Computed values

When ordered BaZn₀.₇₅Cd₀.₂₅OSe in Pm is calculated with PW91 (remark: doubtful), the reciprocal of the direction-averaged inverse hole effective mass is 0.679 mₑ.

We ran rVV10 on alpha-GeSe and found that its reciprocal of the direction-averaged inverse hole effective mass is 0.423 mₑ.

We ran GFN1-xTB (tight binding) on B₄PN₃ in Cm and found that its reciprocal of the direction-averaged inverse hole effective mass is 0.545 mₑ, its Hill shear modulus is 234.1 GPa, its modulus of elasticity (Hill average) is 552.3 GPa, its highest zone-center phonon frequency of the computed cell is 1053 1/cm, its enthalpy of mixing ΔH_mix from the P63mc end members BN and BP is 444.6 meV per atom and its Poisson's ratio (Voigt–Reuss–Hill average) is 0.179.

We ran r2SCAN+D3(BJ) on a sheet of WMo2S3Se3 in Cm (2 layers) and found that its reciprocal of the direction-averaged inverse hole effective mass is 1.180 mₑ.